DFT results

At the harmonic transition-state theory on r²SCAN+rVV10//rev-vdW-DF2 level, the reaction SiBr3I* → SiBr3* + I* on Si/Ti-terminated C54-TiSi2(131) (axes a < b < c) (remark: the same calculation in rev-vdW-DF2 missed its lab check on barriers; it probably has a faster way to split; no saddle, as the path falls straight to the products) shows a log10 of the site-normalized backward rate constant in s⁻¹ at unit coverages, 300 °C of -0.3 and a log₁₀ of the surface reaction probability per collision from the gas phase at 300 °C of 0.0.

According to harmonic transition-state theory on r²SCAN+rVV10//rev-vdW-DF2, the reaction Si3H8* → SiH3SiH2* + SiH3* on Si-terminated tetragonal MoSi2(112) precovered with 14.5 F per nm² (1.24 nm² of surface per periodic cell) (remark: the same calculation in rev-vdW-DF2 missed its lab check on clean surfaces' barriers; the surface itself rearranges; the layer rearranges into a higher form than its reference, and a lower one may exist; an adsorbed state may be short-lived; the layer has a lower arrangement that the search missed; counts from the reactant's rearranged layer; may include a further rebuilding of the surface; no saddle, and the path may rise further) has a log10 of the site-normalized backward rate constant in s⁻¹ at unit coverages, 300 °C of -3.8.

According to harmonic transition-state theory on rev-vdW-DF2, the reaction CN* → C* + N* on Al/Co-terminated CoAl(110) precovered with 4.4 N per nm² (0.91 nm² of surface per periodic cell) (remark: this method missed its lab check on clean surfaces' barriers; the program warned about an electronic state; the layer rearranges into a higher form than its reference, and a lower one may exist; the surface itself rearranges) has a log10 of the site-normalized backward rate constant in s⁻¹ at unit coverages, 300 °C of 3.3.

According to harmonic transition-state theory on rev-vdW-DF2, the reaction Mo(C6H6)2* + O* → Mo(cyclo[CCHCHCHCHCH])(C6H6)* + OH* on Mo(111) (remark: this method missed its lab check on barriers; an adsorbate's ring lies on the surface, and has nearly left its metal) has a log10 of the site-normalized backward rate constant in s⁻¹ at unit coverages, 300 °C of -23.4.

According to harmonic transition-state theory on r²SCAN+rVV10//rev-vdW-DF2, the reaction Si2H6* → SiH3SiH2* + H* on Si-terminated NbSi2(10-12) precovered with 3.9 N(CH3)2 per nm² (1.53 nm² cell) (remark: the same calculation in rev-vdW-DF2 missed its lab check on clean surfaces' barriers; the surface itself rearranges; the layer rearranges into a higher form than its reference, and a lower one may exist; an adsorbed state may be short-lived) has a log10 of the site-normalized backward rate constant in s⁻¹ at unit coverages, 300 °C of 3.0.

According to harmonic transition-state theory on r²SCAN+rVV10//rev-vdW-DF2, the reaction Ir(MeCp)(cod)* → Ir(cyclo[CCH2CH2CHCHCH2CH2CH])(MeCp)* + H* on Ir(111) (cod: 1,5-cyclooctadiene) (remark: the same calculation in rev-vdW-DF2 missed its lab check on barriers; an adsorbate's ring lies on the surface, and has nearly left its metal; no saddle was found on the path) has a log10 of the site-normalized backward rate constant in s⁻¹ at unit coverages, 300 °C of -13.3.

At the harmonic transition-state theory on rev-vdW-DF2 level, *RuO3 → *RuO2 + *O on Ru(0001) predosed with silicon to 15.7 atoms nm⁻² (1.02 nm² of surface per periodic cell) (remark: this method missed its lab check on clean surfaces' barriers; the barrier may be far too high, as the path may not begin at the reactant's lowest pose; the layer is metastable; only an estimate, as no saddle converged) shows a log10 of the site-normalized backward rate constant in s⁻¹ at unit coverages, 300 °C of 0.8.

According to harmonic transition-state theory on RPBE//rev-vdW-DF2, HI(ads) → H(ads) + I(ads) on Al3Ta(110) (Al termination) with 6.5 I nm⁻² preadsorbed (1.4 nm² of surface per periodic cell) (remark: the surface itself rearranges; the layer rearranges into a lower form than its reference; the layer rearranges into a higher form than its reference, and a lower one may exist; an adsorbed state may be short-lived; the layer has a lower arrangement that the search missed; the products may have a lower form, or attract) has a log10 of the site-normalized backward rate constant in s⁻¹ at unit coverages, 300 °C of 6.2.

At the harmonic transition-state theory on optB88-vdW//rev-vdW-DF2 level, Mo(NH)(PF3)* → MoN(PF3)* + H* on the Mo/N-terminated β-Mo2N(001) surface (remark: the same calculation in rev-vdW-DF2 missed its lab check on barriers; a ligand is bound by another atom than usual) shows a log10 of the site-normalized backward rate constant in s⁻¹ at unit coverages, 300 °C of 2.3.

At the harmonic transition-state theory on RPBE//rev-vdW-DF2 level, SiH2Cl2* → SiHCl2* + H* on Co/Si-terminated CoSi(100) with 3.4 preadsorbed CH2CHCH2 per nm² (1.17 nm² of surface per periodic cell) (remark: the layer rearranges into a higher form than its reference, and a lower one may exist) shows a log10 of the site-normalized backward rate constant in s⁻¹ at unit coverages, 300 °C of 12.6 and a log10 of the reactive sticking coefficient at 300 °C, neglecting site blocking by the layer of -11.9.

At the harmonic transition-state theory on rev-vdW-DF2 level, the reaction SiH2Cl2* → SiHCl2* + H* on Si-terminated PtSi(011) (axes b < a < c) precovered with 15.8 Si per nm² (1.58 nm² of surface per periodic cell) (remark: this method missed its lab check on clean surfaces' barriers; the surface itself rearranges; the layer rearranges into a higher form than its reference, and a lower one may exist; the layer rearranges into a lower form than its reference; an adsorbed state may be short-lived; the search may have missed a lower arrangement of the layer) shows a log10 of the site-normalized backward rate constant in s⁻¹ at unit coverages, 300 °C of -2.8.

At the harmonic transition-state theory on optB88-vdW//rev-vdW-DF2 level, the surface reaction NiCl2(ads) → NiCl(ads) + Cl(ads) on Ni/Si-terminated NiSi(111) with 2.6 Si adatoms per nm² (1.16 nm² of surface per periodic cell) (remark: the same calculation in rev-vdW-DF2 missed its lab check on clean surfaces' barriers) shows a log10 of the site-normalized backward rate constant in s⁻¹ at unit coverages, 300 °C of 5.4 and a log₁₀ of the surface reaction probability per collision from the gas phase at 300 °C of 0.0.

At the harmonic transition-state theory on rev-vdW-DF2 level, the reaction AlH2(EtCp)* → AlH(EtCp)* + H* on Al-terminated Ni2Al3(10-11) (remark: this method missed its lab check on barriers) shows a log10 of the site-normalized backward rate constant in s⁻¹ at unit coverages, 300 °C of 10.1 and a log₁₀ of the surface reaction probability per collision from the gas phase at 300 °C of 0.0.

According to harmonic transition-state theory on rev-vdW-DF2, the reaction Rh(hfac)(CO)2* → Rh(CO)2* + hfac* on Rh(111) precovered with 2.5 I per nm² (1.57 nm² cell, hfac: hexafluoroacetylacetonate) (remark: this method missed its lab check on clean surfaces' barriers; a ligand is bound by another atom than usual; the barrier may be too high, as the path starts above the reactants' lowest state) has a log10 of the site-normalized backward rate constant in s⁻¹ at unit coverages, 300 °C of 3.8.

At the harmonic transition-state theory on RPBE//rev-vdW-DF2 level, NiCl2* scission to NiCl* + Cl* over Ni-terminated δ-phase Ni2Si (100) (lattice axes b < a < c) carrying 7.6 preadsorbed CH3 per nm² (1.05 nm² of surface per periodic cell) (remark: the surface itself rearranges; the layer rearranges into a higher form than its reference, and a lower one may exist; the saddle has no imaginary mode on a rigid slab; the search may have missed a lower arrangement of the layer) shows a log10 of the site-normalized backward rate constant in s⁻¹ at unit coverages, 300 °C of 4.8.

According to harmonic transition-state theory on RPBE//rev-vdW-DF2, the surface reaction CH2N(a) → HCN(a) + H(a) on the Al termination of θ-CuAl2(001) in the presence of preadsorbed N (8.2 atoms per nm²) (1.46 nm² of surface per periodic cell) (remark: the surface itself rearranges; the layer rearranges into a higher form than its reference, and a lower one may exist; the layer rearranges into a lower form than its reference; the layer has a lower arrangement that the search missed; the search may have missed a lower arrangement of the layer; may include a further rebuilding of the surface) has a log10 of the site-normalized backward rate constant in s⁻¹ at unit coverages, 300 °C of 9.2.

At the harmonic transition-state theory on r²SCAN+rVV10//rev-vdW-DF2 level, the reaction Hf(CH3)2Cp2* + H* → Hf(CH3)2(Cp)* + CpH* on Hf/N-terminated HfN(100) (remark: the same calculation in rev-vdW-DF2 missed its lab check on barriers; the saddle is only one stage's, and another may be higher; DFT didn't follow the whole path) shows a log10 of the site-normalized backward rate constant in s⁻¹ at unit coverages, 300 °C of -10.2.

According to harmonic transition-state theory on optB88-vdW//rev-vdW-DF2, F abstraction from ZrF4* by adsorbed Al(CH3CH(CH2)CH3)3, giving Al(CH3CH(CH2)CH3)3F* and ZrF3*, on D023-structured ZrAl3(110) with Al termination (remark: the same calculation in rev-vdW-DF2 missed its lab check on barriers; the path may rise further; only an estimate, as no saddle converged; a reactant or product has no intact minimum) has a log10 of the site-normalized backward rate constant in s⁻¹ at unit coverages, 300 °C of 2.6.

At the harmonic transition-state theory on RPBE//rev-vdW-DF2 level, the elementary step Al(C2H5)3Cl* + RuCl(CO)3* → Al(C2H5)2Cl* + Ru(C2H5)Cl(CO)3* on Al/Ru-terminated RuAl(110) (remark: a ligand is bound by another atom than usual; a lower path, on which other bonds change too, may exist; the barrier may be far too high, as the path may not begin at the reactant's lowest pose; only an estimate, as no saddle converged) shows a log10 of the site-normalized backward rate constant in s⁻¹ at unit coverages, 300 °C of -15.2.

According to harmonic transition-state theory on r²SCAN+rVV10//rev-vdW-DF2, the reaction AlClI3* → AlClI2* + I* on Al-terminated NiAl(100) (remark: the same calculation in rev-vdW-DF2 missed its lab check on barriers) has a log10 of the site-normalized backward rate constant in s⁻¹ at unit coverages, 300 °C of 10.1.

At the harmonic transition-state theory on RPBE//rev-vdW-DF2 level, the reaction Cu(CH3CH(CH2)CH3)* + H* → Cu* + CH3CH(CH3)CH3* on Al/Cu-terminated η2-CuAl(001) (axes b < c < a) shows a log10 of the site-normalized backward rate constant in s⁻¹ at unit coverages, 300 °C of 3.4.

At the harmonic transition-state theory on rev-vdW-DF2 level, the reaction I2* → 2 I* on Ru/Si-terminated CsCl-type RuSi(110) (remark: this method missed its lab check on barriers; no saddle, as the path falls straight to the products; a reactant or product has no intact minimum) shows a log10 of the site-normalized backward rate constant in s⁻¹ at unit coverages, 300 °C of -5.2.

According to harmonic transition-state theory on RPBE//rev-vdW-DF2, Ni(CO)4_ad → Ni(CO)3_ad + CO_ad on Ni-precovered NiSi2(111) (Si-term., 15.6 Ni_ad/nm²) (1.15 nm² of surface per periodic cell) (remark: the saddle is mainly another motion than the bond's breaking) has a log10 of the site-normalized backward rate constant in s⁻¹ at unit coverages, 300 °C of -12.1 and a log₁₀ of the surface reaction probability per collision from the gas phase at 300 °C of -7.5.

According to harmonic transition-state theory on RPBE//rev-vdW-DF2, the elementary step cyclo[CH(SiI2)CHCHCHCH]_ads → Cp_ads + SiI2_ads at the cobalt/silicon-terminated CoSi2(110) surface (remark: an adsorbate has partly split; further bonds break past the saddle) has a log10 of the site-normalized backward rate constant in s⁻¹ at unit coverages, 300 °C of 4.7.